Relaxed structures from a DFT study of these cases:
- an O vacancy with added 2 H near the interface of HfO2/SiO2 on Si(001)
- an O vacancy near the interface of HfO2/SiO2 on Si(001)

They can include metastable forms and reference structures, such as a clean host or a free molecule. Learned potentials proposed many of the starting structures, and made any amorphous part.

A periodic cell (H6Hf33O129Si122), relaxed in r2SCAN:
290
Lattice="10.8885 0 0 0 10.8885 0 1.0762 -0.3654 37.9438" pbc="T T T"
O 2.85 2.743 0.121
O 8.312 8.126 0.174
Si 9.458 9.279 0.247
Si 4.032 3.866 0.272
Si 1.589 1.746 0.404
Si 2 7.059 0.362
Si 4.096 9.399 0.401
Si 7.197 6.983 0.479
Si 7.508 1.81 0.553
Si 9.177 3.591 0.588
Si 0.237 8.158 1.527
Si 2.82 0.063 1.599
Si 5.67 2.79 1.637
Si 8.48 0.031 1.699
Si 3.025 5.475 1.705
Si 5.626 8.207 1.724
Si 0.097 2.778 1.838
Si 8.303 5.397 1.781
Si 4.264 1.39 2.962
Si 9.777 6.807 2.983
Si 1.522 9.543 2.985
Si 7.026 9.586 3.03
Si 6.92 4.116 3.144
Si 1.555 4.172 3.055
Si 4.337 6.817 3.114
Si 9.777 1.309 3.179
Si 5.621 0.039 4.37
Si 8.341 2.719 4.428
Si 2.921 2.752 4.362
Si 0.206 5.503 4.427
Si 2.904 8.202 4.374
Si 8.395 8.18 4.353
Si 0.248 -0.039 4.481
Si 5.637 5.479 4.521
Si 1.598 1.388 5.776
Si 6.971 1.376 5.77
Si 4.241 4.094 5.79
Si 9.725 4.105 5.764
Si 1.558 6.859 5.771
Si 7.05 6.85 5.791
Si 9.721 9.513 5.783
Si 4.276 9.556 5.752
Si 2.941 0.034 7.149
Si 8.349 0.011 7.106
Si 0.205 2.742 7.122
Si 5.624 2.741 7.129
Si 2.898 5.484 7.125
Si 5.654 8.204 7.126
Si 8.382 5.464 7.152
Si 11.08 8.174 7.151
Si 4.302 1.392 8.521
Si 9.706 1.376 8.468
Si 1.549 4.128 8.488
Si 6.987 4.095 8.486
Si 4.284 6.824 8.479
Si 9.731 6.823 8.53
Si 1.552 9.548 8.485
Si 7.013 9.562 8.5
Si 11.04 -0.007 9.828
Si 8.336 2.722 9.844
Si 2.942 2.796 9.837
Si 5.631 5.454 9.85
Si 2.936 8.2 9.834
Si 5.679 0.038 9.872
Si 11.087 5.462 9.881
Si 8.354 8.193 9.873
Si 1.545 1.393 11.078
Si 9.669 4.101 11.192
Si 1.582 6.847 11.204
Si 6.97 6.826 11.207
Si 4.322 9.55 11.194
Si 7.02 1.375 11.286
Si 4.304 4.117 11.274
Si 9.69 9.552 11.27
Si 2.938 0.095 12.42
Si 11.039 2.668 12.437
Si 8.312 5.473 12.568
Si 2.965 5.552 12.599
Si 5.633 8.17 12.611
Si 11.105 8.186 12.571
Si 8.302 -0.032 12.707
Si 5.685 2.759 12.662
Si 1.506 4.091 13.687
Si 1.636 9.625 13.783
Si 4.281 1.331 13.925
Si 9.765 1.344 13.942
Si 9.698 6.831 13.905
Si 6.964 4.199 14.055
Si 4.288 6.885 14.087
Si 6.931 9.448 14.127
Si 2.629 2.577 15.021
Si 10.905 5.212 15.067
Si 0.561 0.245 15.212
Si 8.695 3.011 15.168
Si 3.26 8.756 15.223
Si 5.064 10.399 15.244
Si 6.114 6.044 15.346
H 9.606 9.469 15.288
Si 8.645 8.33 15.385
O 1.566 1.488 15.605
O 9.83 4.102 15.684
H 0.81 5.833 16.155
H 4.202 4.784 16.35
O 3.079 3.42 16.393
O 8.163 2.212 16.505
H 5.364 -0.059 16.642
O 4.979 5.273 16.723
O 2.476 8.639 16.706
O 11.299 10.399 16.68
O 8.731 7.934 17.006
Si 1.287 9.359 17.569
O 6.514 3.57 17.934
Si 7.89 2.698 18.014
Si 2.576 3.309 17.951
O 10.047 5.879 18.025
O 1.08 3.932 18.095
Si 5.308 4.574 18.22
Si 9.732 7.463 18.192
O 11.147 8.251 18.153
O 2.667 1.791 18.462
O 9.255 3.426 18.53
O 3.828 4.093 18.683
Si 10.517 4.466 18.669
O 1.974 10.157 18.809
O 7.443 1.489 18.961
O 5.902 5.595 19.307
Si 2.089 0.716 19.526
O 8.995 7.712 19.648
O 0.606 1.286 19.897
O 6.691 10.069 19.99
O 10.755 4.72 20.238
Si 7.554 0.545 20.255
O 9.155 0.273 20.419
Si 6.398 5.207 20.822
O 2.985 0.626 20.862
Si 10.413 1.044 21.05
O 7.843 4.546 21.05
Si 9.206 7.991 21.232
Hf 6.013 8.816 21.327
O 5.297 4.167 21.44
O 6.397 6.677 21.513
O 7.105 1.211 21.649
O 10.376 8.959 21.581
O 3.273 5.773 21.66
Hf 9.726 4.471 21.836
O 10.043 2.424 21.897
O 4.157 8.246 21.872
O 9.334 6.585 22.094
O 1.56 7.705 22.147
O 7.872 8.579 22.07
O 2.861 3.16 22.17
Si 3.9 4.38 22.199
O 11.058 0.287 22.332
Si 3.026 7.2 22.367
O 5.397 10.298 22.579
Hf 3.166 1.051 22.786
O 11.298 4.821 23.148
Hf 0.703 9.243 23.12
Hf 7.595 6.661 23.349
O 2.594 9.971 23.277
Hf 6.592 0.864 23.539
O 4.917 1.976 23.583
O 1.601 1.824 23.729
O 6.478 5.028 23.813
O 3.848 4.618 23.853
Hf 10.446 1.549 23.955
O 8.419 2 24.005
O 8.867 4.878 23.957
O 3.358 7.225 24.042
O 5.888 7.638 24.037
Hf 4.443 9.215 24.13
Hf 1.854 3.838 24.176
Hf 10.439 6.044 24.737
O 11.473 7.839 24.657
O 10.641 10.611 24.73
O 8.744 7.471 24.796
O 6.232 10.163 24.891
Hf 7.51 3.622 25.013
Hf 5.049 5.941 24.984
O 3.727 0.347 25.052
O 11.009 3.08 25.257
O 6.591 1.685 25.547
O 1.389 5.491 25.466
Hf 4.551 2.211 25.723
O 2.726 3.02 25.898
O 5.594 4.026 25.924
Hf 2.164 7.329 26.01
O 3.722 8.786 26.029
O 6.71 6.284 26.318
O 3.768 6.037 26.505
O 8.609 9.782 26.525
O 9.8 6.007 26.611
Hf 6.825 -0.233 26.76
O 1.462 0.786 26.843
Hf 8.306 7.6 26.791
Hf 10.528 10.433 26.788
O 8.002 3.77 26.904
O 1.286 9.13 26.866
Hf 3.025 10.486 26.905
O 9.929 1.464 27.032
Hf 0.943 2.724 27.159
O 4.698 0.899 27.349
O 6.499 8.827 27.555
Hf 6.516 4.928 27.891
O 9.978 7.956 28.022
O 1.953 6.916 28.068
O 7.271 1.145 28.191
O 10.395 3.924 28.2
O 2.246 3.801 28.316
Hf 8.881 2.506 28.378
O 4.911 3.678 28.445
Hf 3.385 5.481 28.492
O 8.028 6.185 28.546
Hf 9.961 5.864 28.754
O 5.23 6.399 28.844
O 2.776 9.735 28.864
O 10.625 10.345 28.869
Hf 0.84 8.523 28.976
Hf 5.601 1.891 29.205
O 0.927 1.877 29.34
O 7.303 3.482 29.4
Hf 5.764 8.341 29.387
O 5.413 10.5 29.659
O 3.729 1.521 29.89
O 11.077 6.945 30.109
Hf 2.356 2.981 30.199
O 9.283 1.894 30.27
O 2.909 5.122 30.376
O 7.379 8.214 30.363
Hf 3.609 10.378 30.52
Hf 10.901 0.501 30.583
O 9.538 4.681 30.733
O 4.403 8.485 30.884
O 0.921 9.373 30.882
O 5.85 2.516 31.233
Hf 7.929 3.258 31.394
O 1.943 0.871 31.597
O 1.053 3.701 31.648
Si 7.71 8.412 31.933
Si 10.575 4.518 31.954
O 3.5 3.391 32.066
O 7.068 4.94 32.066
Hf 11.164 7.88 32.139
O 9.171 7.85 32.19
O 9.879 0.102 32.27
O 2.393 7.224 32.252
O 7.462 9.96 32.304
Si 4.829 2.609 32.508
Hf 2.514 5.196 32.458
O 7.805 1.715 32.617
O 11.234 5.827 32.619
O 6.498 7.6 32.75
O 3.204 9.848 32.692
Si 8.406 0.256 32.916
O 4.257 1.123 32.871
O 4.719 5.955 32.936
Si 2.741 0.486 32.988
Hf 4.052 7.964 32.957
O 9.751 3.606 33.053
Si 6.37 5.947 33.086
O 5.437 3.324 33.84
O 11.187 8.734 33.923
O 1.916 0.789 34.306
O 2.433 5.211 34.416
O 8.256 0.076 34.538
O 7.178 5.843 34.499
Si 9.972 3.45 34.718
O 3.407 7.628 34.809
O 11.498 2.894 35.053
O 8.775 2.523 35.24
O 9.247 7.477 35.227
O 3.478 2.548 35.313
O 9.63 4.926 35.268
Si 1.946 1.968 35.433
Si 5.105 2.806 35.37
Si 2.432 6.465 35.437
Si 10.743 8.15 35.355
O 6.188 1.577 35.511
Si 8.476 6.07 35.465
Si 7.802 1.252 35.551
O 11.812 6.991 35.716
O 5.431 3.815 36.608
O 10.796 9.235 36.593
O 1.851 1.281 36.896
O 2.857 5.897 36.9
O 8.151 0.794 37.049
O 7.854 6.004 36.962
H 5.82 9.607 37.133
H 10.736 3.646 37.2
O 4.09 7.898 37.864

A periodic cell (H6Hf33O129Si122, charge +2), relaxed in r2SCAN:
290
Lattice="10.8885 0 0 0 10.8885 0 1.0762 -0.3654 37.9438" pbc="T T T"
O 2.85 2.742 0.134
O 8.311 8.125 0.193
Si 4.032 3.865 0.269
Si 9.458 9.277 0.251
Si 1.587 1.744 0.397
Si 2 7.054 0.361
Si 4.096 9.397 0.393
Si 7.511 1.808 0.549
Si 7.197 6.978 0.478
Si 9.179 3.591 0.583
Si 0.237 8.155 1.528
Si 2.82 0.062 1.592
Si 5.672 2.789 1.635
Si 8.481 0.031 1.699
Si 3.028 5.472 1.706
Si 5.626 8.205 1.72
Si 0.096 2.776 1.834
Si 8.304 5.393 1.78
Si 4.264 1.387 2.955
Si 9.777 6.804 2.981
Si 1.524 9.543 2.979
Si 7.025 9.583 3.025
Si 6.921 4.114 3.142
Si 1.554 4.169 3.051
Si 4.338 6.818 3.111
Si 9.778 1.309 3.176
Si 8.392 8.176 4.349
Si 5.62 0.036 4.363
Si 2.92 2.748 4.355
Si 8.342 2.717 4.423
Si 0.206 5.499 4.422
Si 2.905 8.201 4.367
Si 0.251 -0.039 4.474
Si 5.64 5.48 4.517
Si 4.274 9.555 5.746
Si 1.598 1.385 5.773
Si 6.971 1.373 5.761
Si 4.241 4.094 5.779
Si 9.725 4.103 5.759
Si 7.048 6.85 5.793
Si 1.558 6.858 5.762
Si 9.723 9.511 5.771
Si 2.94 0.029 7.145
Si 8.35 0.007 7.092
Si 0.204 2.741 7.119
Si 5.625 2.741 7.114
Si 2.899 5.483 7.112
Si 8.385 5.46 7.15
Si 5.646 8.205 7.126
Si 11.079 8.172 7.14
Si 4.303 1.398 8.505
Si 9.703 1.369 8.457
Si 1.555 4.13 8.477
Si 6.984 4.09 8.478
Si 4.272 6.82 8.477
Si 9.737 6.822 8.521
Si 1.55 9.541 8.48
Si 7.015 9.565 8.489
Si 11.042 -0.008 9.817
Si 8.33 2.711 9.833
Si 2.944 2.798 9.825
Si 5.626 5.45 9.839
Si 2.916 8.185 9.841
Si 5.683 0.05 9.853
Si 11.1 5.466 9.873
Si 8.354 8.189 9.857
Si 1.549 1.395 11.061
Si 9.685 4.088 11.156
Si 1.569 6.835 11.244
Si 6.967 6.823 11.191
Si 4.317 9.562 11.153
Si 7.009 1.38 11.291
Si 4.3 4.122 11.268
Si 9.688 9.545 11.251
Si 2.946 0.096 12.389
Si 11.056 2.679 12.418
Si 8.329 5.458 12.523
Si 2.963 5.524 12.629
Si 5.62 8.184 12.569
Si 11.077 8.199 12.597
Si 8.317 -0.035 12.684
Si 5.66 2.76 12.668
Si 1.512 4.056 13.726
Si 1.65 9.63 13.754
Si 4.26 1.325 13.92
Si 9.777 1.339 13.899
Si 9.688 6.795 13.926
Si 7.022 4.167 14.031
Si 4.265 6.942 14.069
Si 6.925 9.48 14.092
Si 2.614 2.525 15.069
Si 10.907 5.182 15.09
Si 0.541 0.228 15.156
Si 8.731 2.973 15.163
Si 7.904 7.613 15.231
Si 3.24 8.785 15.241
Si 5.06 10.408 15.239
Si 6.049 5.976 15.271
O 1.554 1.419 15.658
O 9.831 4.072 15.723
H 0.793 5.846 16.162
O 3.126 3.325 16.41
O 8.148 2.156 16.501
O 11.117 10.289 16.548
H 5.399 -0.051 16.633
O 2.425 8.687 16.701
O 5.454 5.69 16.804
H 5.956 2.893 16.904
O 8.578 7.973 17.079
H 8.034 8.681 17.46
Si 1.222 9.432 17.523
O 6.302 3.397 17.662
Si 2.596 3.436 17.942
Si 7.927 2.632 18.014
O 1.056 4.001 18.032
O 9.999 5.909 17.972
Si 5.317 4.777 18.104
O 11.103 8.305 18.151
Si 9.757 7.46 18.287
O 9.178 3.507 18.484
O 3.813 4.399 18.532
O 2.735 1.998 18.64
Si 10.506 4.501 18.656
O 1.897 10.351 18.664
O 7.369 1.541 19.009
O 6.223 5.307 19.287
Si 2.078 0.824 19.553
O 8.965 7.742 19.665
O 0.586 1.37 19.911
O 6.718 10.044 19.995
O 10.716 4.751 20.207
Si 7.541 0.534 20.302
O 9.158 0.337 20.373
O 2.945 0.583 20.878
Si 6.466 5.113 20.9
Si 10.412 1.073 21.078
O 7.882 4.439 21.197
Si 9.207 8.008 21.277
O 5.278 4.142 21.437
Hf 5.993 8.798 21.383
O 6.445 6.639 21.456
O 10.396 8.97 21.543
O 7.095 1.19 21.681
O 3.247 5.743 21.652
O 4.138 8.191 21.681
O 10.062 2.443 21.93
Hf 9.782 4.475 21.903
O 9.346 6.586 22.079
O 1.557 7.7 22.129
O 7.883 8.58 22.101
O 2.87 3.128 22.178
Si 3.886 4.366 22.209
O 11.034 0.28 22.34
Si 3.031 7.198 22.324
O 5.365 10.287 22.603
Hf 3.182 1.034 22.815
Hf 0.716 9.23 23.126
O 11.348 4.841 23.165
O 2.609 9.941 23.279
Hf 7.62 6.666 23.364
Hf 6.594 0.844 23.592
O 4.926 1.966 23.611
O 1.61 1.798 23.746
O 6.498 5.035 23.789
O 3.848 4.619 23.854
Hf 10.455 1.526 24.006
O 8.425 1.972 24.015
O 8.901 4.872 23.96
O 3.391 7.255 23.997
O 5.894 7.659 23.959
Hf 1.87 3.818 24.211
Hf 4.436 9.235 24.198
O 11.498 7.824 24.655
O 10.662 10.58 24.739
Hf 10.46 6.036 24.778
O 8.769 7.464 24.802
O 6.237 10.149 24.92
Hf 7.518 3.613 25.008
Hf 5.061 5.945 24.965
O 3.733 0.33 25.062
O 11.021 3.081 25.266
O 1.411 5.48 25.494
O 6.602 1.675 25.569
Hf 4.567 2.208 25.765
O 2.74 3.006 25.915
O 5.606 4.026 25.887
Hf 2.179 7.319 26.031
O 3.739 8.773 26.067
O 6.72 6.284 26.284
O 3.79 6.035 26.49
O 8.612 9.777 26.534
O 9.817 6.002 26.633
Hf 6.825 -0.251 26.805
O 1.465 0.778 26.846
Hf 8.315 7.6 26.81
Hf 10.53 10.419 26.812
O 8.013 3.766 26.89
O 1.295 9.118 26.877
Hf 3.019 10.477 26.943
O 9.931 1.457 27.023
Hf 0.948 2.715 27.193
O 4.711 0.87 27.358
O 6.52 8.797 27.568
Hf 6.524 4.921 27.874
O 9.981 7.955 28.037
O 1.977 6.912 28.076
O 7.285 1.134 28.208
O 10.398 3.919 28.208
O 2.258 3.789 28.325
Hf 8.887 2.499 28.386
O 4.929 3.642 28.388
Hf 3.393 5.468 28.495
O 8.024 6.188 28.534
Hf 9.957 5.854 28.781
O 5.242 6.372 28.836
O 2.769 9.737 28.887
O 10.632 10.341 28.877
Hf 0.844 8.514 28.996
Hf 5.615 1.888 29.215
O 0.933 1.87 29.333
O 7.31 3.486 29.393
Hf 5.778 8.312 29.404
O 5.431 10.478 29.649
O 3.744 1.514 29.89
O 11.091 6.93 30.115
Hf 2.362 2.967 30.214
O 9.291 1.896 30.272
O 2.94 5.103 30.377
O 7.391 8.187 30.379
Hf 3.637 10.37 30.533
Hf 10.907 0.494 30.598
O 9.54 4.687 30.733
O 4.412 8.47 30.887
O 0.904 9.366 30.894
O 5.85 2.527 31.23
Hf 7.932 3.259 31.402
O 1.949 0.871 31.595
O 1.053 3.703 31.641
Si 7.714 8.402 31.95
Si 10.577 4.518 31.956
O 3.494 3.376 32.08
O 7.071 4.939 32.071
O 9.175 7.839 32.21
Hf 11.166 7.874 32.159
O 9.879 0.105 32.275
O 2.399 7.217 32.255
O 7.465 9.953 32.303
Si 4.833 2.603 32.512
Hf 2.52 5.192 32.466
O 7.799 1.71 32.613
O 11.238 5.821 32.629
O 3.206 9.841 32.687
O 6.497 7.595 32.764
Si 8.402 0.252 32.917
O 4.268 1.11 32.859
O 4.719 5.946 32.943
Si 2.748 0.481 32.987
O 9.748 3.601 33.048
Hf 4.056 7.957 32.97
Si 6.37 5.941 33.095
O 5.442 3.317 33.843
O 11.195 8.732 33.937
O 1.924 0.784 34.304
O 2.431 5.203 34.422
O 8.251 0.072 34.539
O 7.179 5.834 34.506
Si 9.972 3.444 34.715
O 3.407 7.62 34.818
O 11.498 2.888 35.051
O 8.775 2.518 35.242
O 9.249 7.473 35.239
O 3.48 2.545 35.318
O 9.634 4.919 35.268
Si 1.947 1.966 35.429
Si 5.106 2.802 35.371
Si 2.43 6.457 35.443
Si 10.745 8.145 35.365
O 6.188 1.573 35.521
Si 8.48 6.063 35.466
Si 7.801 1.248 35.551
O 11.813 6.987 35.733
O 5.431 3.814 36.612
O 10.796 9.232 36.602
O 1.85 1.28 36.896
O 2.858 5.887 36.906
O 7.861 5.994 36.968
O 8.153 0.789 37.051
H 5.821 9.604 37.128
H 10.744 3.652 37.2
O 4.087 7.897 37.871

A periodic cell (H6Hf33O129Si122, charge +2), relaxed in r2SCAN:
290
Lattice="10.8885 0 0 0 10.8885 0 1.0762 -0.3654 37.9438" pbc="T T T"
O 2.849 2.749 0.131
O 8.311 8.131 0.19
Si 4.031 3.87 0.271
Si 9.458 9.283 0.253
Si 1.587 1.75 0.399
Si 2 7.061 0.365
Si 4.095 9.404 0.396
Si 7.197 6.985 0.48
Si 7.511 1.815 0.552
Si 9.178 3.597 0.585
Si 0.237 8.162 1.531
Si 2.821 0.069 1.595
Si 5.672 2.797 1.637
Si 8.482 0.038 1.702
Si 3.029 5.479 1.709
Si 5.626 8.213 1.721
Si 0.096 2.784 1.835
Si 8.305 5.4 1.782
Si 4.264 1.395 2.958
Si 9.777 6.812 2.983
Si 1.524 9.551 2.983
Si 7.025 9.591 3.028
Si 6.922 4.122 3.144
Si 1.554 4.177 3.054
Si 4.339 6.826 3.114
Si 9.779 1.317 3.18
Si 5.62 0.045 4.367
Si 8.344 2.727 4.427
Si 2.921 2.756 4.359
Si 0.207 5.509 4.425
Si 2.906 8.21 4.371
Si 8.393 8.184 4.352
Si 0.251 -0.03 4.479
Si 5.642 5.49 4.521
Si 1.599 1.394 5.778
Si 6.972 1.382 5.764
Si 4.243 4.103 5.782
Si 9.725 4.115 5.764
Si 1.558 6.867 5.766
Si 7.049 6.859 5.799
Si 9.723 9.519 5.774
Si 4.275 9.565 5.751
Si 8.35 0.014 7.095
Si 0.205 2.752 7.122
Si 5.628 2.752 7.117
Si 2.9 5.492 7.114
Si 5.648 8.215 7.132
Si 11.081 8.183 7.144
Si 2.942 0.04 7.152
Si 8.387 5.472 7.159
Si 4.308 1.408 8.51
Si 9.702 1.378 8.456
Si 1.556 4.141 8.481
Si 6.985 4.101 8.485
Si 4.273 6.83 8.48
Si 9.738 6.839 8.531
Si 1.551 9.549 8.486
Si 7.015 9.575 8.498
Si 11.039 0.004 9.816
Si 8.329 2.714 9.836
Si 2.95 2.811 9.828
Si 5.628 5.465 9.845
Si 2.922 8.196 9.847
Si 5.684 0.061 9.864
Si 11.102 5.478 9.877
Si 8.355 8.206 9.873
Si 1.558 1.398 11.054
Si 9.683 4.096 11.15
Si 1.57 6.849 11.248
Si 6.963 6.836 11.202
Si 4.325 9.565 11.165
Si 7.012 1.389 11.306
Si 4.303 4.135 11.275
Si 9.684 9.577 11.267
Si 2.946 0.099 12.393
Si 11.063 2.687 12.399
Si 8.334 5.463 12.519
Si 2.974 5.546 12.636
Si 5.641 8.213 12.591
Si 11.072 8.216 12.59
Si 8.308 -0.015 12.725
Si 5.659 2.769 12.679
Si 1.53 4.045 13.712
Si 1.646 9.637 13.76
Si 4.264 1.32 13.923
Si 9.798 1.379 13.909
Si 9.65 6.839 13.902
Si 7.011 4.192 14.044
Si 4.282 6.961 14.076
Si 6.945 9.468 14.149
Si 10.93 5.239 15.003
Si 2.618 2.513 15.069
Si 0.54 0.232 15.169
Si 8.75 3.03 15.166
Si 3.241 8.795 15.246
Si 6.079 6.031 15.293
Si 5.066 10.416 15.257
Si 7.965 7.65 15.386
O 1.554 1.421 15.677
O 9.782 4.224 15.772
H 0.789 5.878 16.12
O 3.123 3.325 16.408
O 8.234 2.171 16.51
O 11.11 10.283 16.556
H 5.367 -0.022 16.652
H 6.223 3.165 16.683
O 2.414 8.674 16.704
O 5.426 5.683 16.805
O 8.61 7.809 16.959
H 9.605 5.46 17.062
Si 1.192 9.389 17.517
O 6.411 3.452 17.597
O 9.934 5.798 17.936
Si 7.953 2.607 18.022
Si 2.649 3.37 17.951
O 1.105 3.958 18.094
Si 5.346 4.764 18.099
O 11.07 8.224 18.095
Si 9.63 7.532 18.171
O 9.248 3.42 18.542
O 2.741 1.916 18.614
O 3.87 4.309 18.556
O 1.835 10.285 18.701
Si 10.574 4.375 18.754
O 7.33 1.565 19.023
O 6.234 5.289 19.296
Si 2.061 0.772 19.554
O 8.963 7.658 19.63
O 0.586 1.373 19.914
O 6.688 10.063 20.009
O 10.729 4.833 20.241
O 9.144 0.352 20.346
Si 7.524 0.54 20.303
O 2.925 0.553 20.885
Si 6.464 5.103 20.909
Si 10.396 1.071 21.069
O 7.884 4.43 21.201
Si 9.212 7.982 21.233
O 5.282 4.128 21.448
Hf 5.99 8.795 21.371
O 6.433 6.629 21.46
O 10.402 8.948 21.49
O 7.103 1.197 21.689
O 3.256 5.736 21.652
O 4.133 8.194 21.708
O 10.065 2.452 21.911
Hf 9.765 4.473 21.943
O 9.344 6.581 22.076
O 1.553 7.681 22.131
O 7.889 8.568 22.061
O 2.87 3.12 22.178
Si 3.889 4.357 22.215
O 10.988 0.265 22.337
Si 3.029 7.187 22.33
O 5.366 10.286 22.601
Hf 3.175 1.024 22.817
Hf 0.7 9.215 23.105
O 11.352 4.842 23.17
O 2.587 9.933 23.277
Hf 7.617 6.676 23.359
Hf 6.591 0.842 23.592
O 4.924 1.962 23.609
O 1.596 1.79 23.731
O 6.505 5.039 23.793
O 3.847 4.611 23.858
Hf 10.449 1.512 24.012
O 8.426 1.975 24.012
O 8.905 4.867 23.953
O 3.387 7.242 24.002
O 5.894 7.66 23.961
Hf 1.867 3.809 24.214
Hf 4.429 9.227 24.184
O 11.494 7.819 24.648
O 10.657 10.569 24.739
Hf 10.461 6.036 24.783
O 8.765 7.462 24.802
O 6.226 10.148 24.921
O 3.722 0.328 25.047
Hf 7.513 3.609 25.012
Hf 5.061 5.942 24.968
O 11.02 3.073 25.266
O 1.41 5.475 25.499
O 6.603 1.675 25.565
Hf 4.565 2.202 25.76
O 2.737 2.996 25.913
O 5.602 4.021 25.885
Hf 2.179 7.316 26.029
O 3.737 8.772 26.058
O 6.716 6.281 26.289
O 3.79 6.033 26.491
O 8.604 9.774 26.533
O 9.812 5.998 26.635
Hf 6.815 -0.256 26.805
O 1.459 0.772 26.841
Hf 8.31 7.598 26.813
Hf 10.524 10.411 26.814
O 8.011 3.765 26.891
O 1.292 9.112 26.873
Hf 3.013 10.472 26.936
O 9.926 1.451 27.02
Hf 0.945 2.709 27.196
O 4.709 0.861 27.349
O 6.515 8.792 27.568
Hf 6.522 4.92 27.88
O 9.979 7.955 28.034
O 1.978 6.911 28.075
O 7.28 1.132 28.205
O 10.395 3.915 28.207
O 2.257 3.786 28.323
Hf 8.884 2.493 28.386
O 4.928 3.64 28.39
Hf 3.391 5.465 28.497
O 8.023 6.187 28.537
Hf 9.955 5.85 28.783
O 5.241 6.369 28.839
O 2.767 9.736 28.881
O 10.63 10.338 28.877
Hf 0.843 8.511 28.995
Hf 5.613 1.886 29.217
O 0.932 1.867 29.33
O 7.311 3.485 29.393
Hf 5.775 8.311 29.407
O 5.427 10.477 29.647
O 3.741 1.512 29.887
O 11.089 6.928 30.112
Hf 2.36 2.966 30.215
O 9.291 1.893 30.271
O 2.935 5.101 30.376
O 7.389 8.19 30.379
Hf 3.632 10.369 30.53
Hf 10.906 0.492 30.599
O 9.54 4.686 30.732
O 4.407 8.47 30.885
O 0.906 9.364 30.893
O 5.849 2.525 31.229
Hf 7.931 3.259 31.404
O 1.947 0.871 31.593
O 1.051 3.701 31.642
Si 10.576 4.518 31.957
Si 7.714 8.401 31.95
O 3.494 3.376 32.078
O 7.069 4.938 32.07
O 9.176 7.837 32.206
Hf 11.167 7.874 32.162
O 9.879 0.104 32.275
O 2.399 7.216 32.255
O 7.466 9.952 32.305
Si 4.832 2.602 32.512
Hf 2.52 5.191 32.469
O 7.799 1.709 32.611
O 11.238 5.821 32.627
O 3.204 9.841 32.685
O 6.496 7.594 32.762
Si 8.402 0.251 32.92
O 4.267 1.109 32.857
O 4.718 5.947 32.943
Si 2.746 0.481 32.987
O 9.745 3.602 33.047
Hf 4.054 7.957 32.972
Si 6.369 5.94 33.096
O 5.442 3.317 33.842
O 11.193 8.734 33.936
O 1.923 0.787 34.303
O 2.431 5.206 34.424
O 8.252 0.075 34.541
O 7.179 5.835 34.506
Si 9.971 3.446 34.716
O 3.405 7.622 34.817
O 11.497 2.89 35.048
O 8.773 2.521 35.24
O 9.248 7.476 35.237
O 3.479 2.546 35.314
O 9.633 4.923 35.266
Si 1.946 1.968 35.429
Si 5.106 2.804 35.373
Si 2.429 6.46 35.446
Si 10.743 8.149 35.366
O 6.188 1.575 35.52
Si 8.479 6.066 35.467
Si 7.801 1.251 35.554
O 11.811 6.99 35.73
O 5.43 3.817 36.611
O 10.797 9.236 36.602
O 1.85 1.284 36.896
O 2.857 5.893 36.909
O 7.861 5.999 36.968
O 8.153 0.795 37.053
H 5.82 9.611 37.13
H 10.741 3.657 37.2
O 4.087 7.903 37.87
